We ran PET-OMat-S (machine-learned potential) on Zr6RuTeSe (P-6) and found that its transverse speed of sound in a polycrystal is 2.403 km/s and its elastic Debye temperature is 291.0 K.
We ran r²SCAN+D4 on a neutral Cu-site vacancy in CuSeO4 (C2/c) (36-atom cell, from the pure elements) (remark: doubtful: it includes the strain energy of another functional's geometry) and found that its formation energy is 4.23 eV.
When MgWPt2 intermetallic (P4/mmm) is calculated with r²SCAN-L, the density of states within about 0.4 eV of the Fermi level is 0.504 states/eV per atom.
When the (11-20) surface of KLaSSe (R3m) (4.3 Å film) is calculated with r²SCAN+SOC, the electron affinity is 1.75 eV.